According to r²SCAN, Zr4RhGa (P4/mcc) has a net magnetic moment of 0.00 μB per atom. According to optB86b-vdW, Bi2Sb2S3 (R-3m) has a formation energy of -0.28 eV per atom. According to r²SCAN, Sr2SbCl (I4_1/amd) has a formation energy of -1.85 eV per atom. At the perturbation theory (r2SCAN) level, La2GaN3 (C2/c) shows an electronic permittivity, as AMSET was given it of 7.7. According to r2SCAN+rVV10, Cd4TeSe3 (R3m) has a shear modulus of 14 GPa and a Young's modulus of 39 GPa. At the r²SCAN level, SrGa3Ge (I4mm) shows a formation energy of -0.41 eV per atom. At the r2SCAN, Reuss's bound at 300 K level, fergusonite YNbO4 (C2/c) shows a Reuss bulk modulus at 300 K by r2SCAN of 138.5 GPa. According to r²SCAN, Nb2Si (I4/mcm) has a rise of the highest Raman-active line for 1% of linear compression of 16.8 cm⁻¹. At the r2SCAN+U level, BaLaSmCuO5 (Cmmm) shows a volume of 14.7 Å³ per atom. According to r²SCAN, Sc5CS4 (I4/m) has a volume of 16.8 Å³ per atom. At the r2SCAN with the gap of HSE06, with independent particles level, GdVO4 (I4_1/amd) shows a film's extinction coefficient k at 248 nm of 0.11 and a film's refractive index n at 248 nm of 2.75. According to r2SCAN+rVV10, Ti4TaC4 (I4/m) has a ratio of the second-greatest to the greatest of the three principal plasma energies of 1, a share of sunlight that a flat surface absorbs of 48 %, a transmittance of daylight through a film 10 nm thick of 25 %, a plasmonic quality −ε1/ε2 at 633 nm of 0.00, a reflectance at 633 nm of 54 % and a contrast of the reflectance between polarisations at 633 nm of 8 points. According to HSE, PSe2 (P21) has a calculated least direct gap of 1.69 eV. At the r2SCAN+rVV10 level, antiperovskite La3AlC shows a net magnetic moment of 0.00 μB per atom. According to G0W0@r2SCAN, with spin-orbit coupling where it matters, at 300 K, Ag2HgGeTe2Se2 (C2) has a density-of-states mass of the holes by G0W0 of 0.43 mₑ. At the TASK level, RbLiTiF6 (P312) shows a calculated excess of the least direct gap over the band gap in TASK of 0.00 eV.